We ran PBEsol on the La1 Se1 Sr1 Te1 (112̄0) surface [R3m] (film 8.8 angstroms in thickness) and found that its work function is 2.68 eV.

We ran PBEsol on the Bi1 In1 N2 Ti4 (112̄0) surface [P6̄m2] (film 6.4 angstroms in thickness) and found that its work function is 3.70 eV.

We ran PBEsol on the Ag5 Au6 Ge1 (0 1 0) surface [C2/m] (film 4.3 angstroms in thickness) and found that its work function is 4.71 eV.

When Br substituting for Se (3-fold site) in a sheet of As2Se3 (1 in 27) is calculated with PBEsol+D3 (remark: doubtful), the work function is 4.53 eV.

We ran HISS on a (100)-oriented film of C5 Ta2 Zr3 (t_film ≈ 14 Å, surface ∥ parent {211}_cubic, outermost Ta → Cr) and found that its work function is 5.00 eV.

We ran HSEsol on the In1 Ti2 (0 0 1) surface [Cmcm] (film 12.0 angstroms in thickness) and found that its work function is 4.46 eV.

We ran PBEsol on the Mg2 Mn1 Ni3 (101̄0) surface [P6₃/mmc] (film 12.7 angstroms in thickness) and found that its work function is 4.00 eV.

When the Au6 Bi2 Ge1 (0001) surface [P3̄m1] (film 12.3 angstroms in thickness) is calculated with r2SCAN, the work function is 4.53 eV.

When the (110) surface of WGeAs [C2/m] (12.1 Å film) is calculated with TPSS, the work function is 4.82 eV.

When the Hf5 Te4 (1 0 1) surface [I4/m] (film 10.5 angstroms in thickness) is calculated with PBEsol, the work function is 3.71 eV.

We ran PBEsol on the In1 Rh4 Se8 (0 0 1) surface [F4̄3m] (film 15.8 angstroms in thickness) and found that its work function is 5.19 eV.

We ran r2SCAN on the (11-20) surface of Ir3Pt [R-3m] (4.1 Å film) and found that its work function is 4.89 eV.